Calculated properties

SOGGA11 run on SrAu2Ga [R-3m] finished: theoretical band gap = 0.00 eV